Within transition-state theory on ωB97M-V//r²SCAN+rVV10, tetrakis(tert-butoxo)hafnium adsorbed on a full inhibitor layer of trimethoxy(propyl)silane (bound by Si(nPr)(OMe)3 + H* → SiC5H13O2* + CH4O; 2.8 per nm²) on a-SiO2 with an OH site density of 4.1 sites/nm² (1.45 nm² supercell) (remark: not checked against measurements; one patch of a glass that a learned potential made; the slab has a lower form; with estimated vibrations) is found to have a log10[k_des,mol (s⁻¹)] at 150 °C of 10.0 and a log10[k_des,mol (s⁻¹)] at 250 °C of 12.1.